First-principles data

* Al6MoZr (space group P4/mmm): BEEF-vdW calculated energy band gap 0.0 eV
* Zn4MgSe5 (space group I-4m2), under biaxial strain of -3% in the (001) plane: HISS calculated energy band gap 3.1 eV
* Al2GaB2N5 (space group R3m), under biaxial strain of -1.5% in the (0001) plane: r2SCANh calculated energy band gap 3.6 eV
* CaSrF2 (space group R-3m): rSCAN calculated energy band gap 0.0 eV
* ZrPbO3 (space group Ima2): HSE06 calculated energy band gap 3.2 eV
* BaSiF6 (space group R-3m), +3% axial strain in the [0001] direction: MS0 calculated energy band gap 8.5 eV
* ZnNiRuTi (space group Pmmm): HSE06 calculated energy band gap 0.0 eV
* Ga2Se2Te (space group I41md): HSE06 calculated energy band gap 2.7 eV
* B1 YN, [001]–[110] shear strain: +2.4%: HSE06 calculated energy band gap 1.0 eV; vs experimental value: unstrained YN (Fm-3m): band gap 1.5 eV
* RuV2TiN2 (space group Imm2): HISS calculated energy band gap 0.0 eV
* Al4PAs3 (space group I-42m): HSE06 calculated energy band gap 2.0 eV
* Al2ZnPtBa (space group I4mm): vdW-DF-C09 calculated energy band gap 0.0 eV